Computed values

rev-vdW-DF2 predicts that Sn on In's site in free-standing monolayer InSe (remark: a carrier spreads over the cell; not checked against measurements) has a formation energy when neutral (from α-Sn and solid In) of 1.00 eV.
r²SCAN+rVV10 predicts that F substitutional at the S site of freestanding single-layer GaS (remark: not checked against measurements) has a formation energy when neutral (from F2 gas and α-S) of -0.67 eV.
rev-vdW-DF2 gives free-standing puckered SnS ML with P at one S site (remark: a lower bound, as the guest's own compounds aren't counted; not checked against measurements) a formation energy when neutral (Sn-rich, with P from black P) of 1.05 eV and a formation energy when neutral (S-rich, with P from black P) of 1.89 eV.
r²SCAN+rVV10 gives substitutional P on one Se site with an adjacent Se vacancy on the opposite side of free-standing monolayer 2H-WSe$_{2}$ (remark: a lower bound, as the guest's own compounds aren't counted; not checked against measurements) a formation energy when neutral (W-rich, with P from black P) of 2.61 eV and a formation energy when neutral (Se-rich, with P from black P) of 4.23 eV.
r²SCAN+rVV10 gives a lateral O divacancy within one O sublayer of suspended monolayer SnO (remark: not checked against measurements) a formation energy when neutral (from O2 gas) of 8.34 eV, a formation energy when neutral (Sn-rich) of 3.08 eV and a formation energy when neutral (O-rich) of 8.34 eV.
HSE06 predicts that Au_S point defect in suspended monolayer 1T-SnS$_{2}$ (remark: depends on the cell's size; a lower bound, as the guest's own compounds aren't counted; not checked against measurements) has a formation energy when neutral (Sn-rich, with Au from fcc Au) of 1.73 eV and a formation energy when neutral (S-rich, with Au from fcc Au) of 2.41 eV.
r²SCAN+rVV10 predicts that C_B–V_N complex in free-standing monolayer h-BN (remark: not checked against measurements) has a formation energy when neutral (from graphite, α-B and N2 gas) of 10.39 eV.
r²SCAN+rVV10 gives Cl adatom on freestanding monolayer 1T-HfS$_{2}$ (remark: not checked against measurements) a formation energy when neutral (from Cl2 gas) of 0.55 eV.
rev-vdW-DF2 gives a vacancy of S beside a vacancy of S in the same plane in free-standing monolayer MoSSe (Janus 2H) (remark: the same atoms are lower as another defect; not checked against measurements) a formation energy when neutral (from α-S) of 6.07 eV.
HSE06 gives Si substituting for S in free-standing monolayer 2H-MoS$_{2}$ (remark: not checked against measurements) a formation energy when neutral (from diamond-structure Si and α-S) of 3.69 eV.
rev-vdW-DF2 gives O2 on Te's site in free-standing monolayer 2H-MoTe2 (remark: a lower bound, as the guest's own compounds aren't counted; not checked against measurements) a formation energy when neutral (Mo-rich, with O from O2 gas) of -3.13 eV and a formation energy when neutral (Te-rich, with O from O2 gas) of -2.87 eV.
rev-vdW-DF2 predicts that Rh substituting for W in free-standing monolayer 2H-WS$_{2}$ (remark: a lower bound, as the guest's own compounds aren't counted; not checked against measurements) has a formation energy when neutral (W-rich, with Rh from fcc Rh) of 3.76 eV and a formation energy when neutral (S-rich, with Rh from fcc Rh) of 1.27 eV.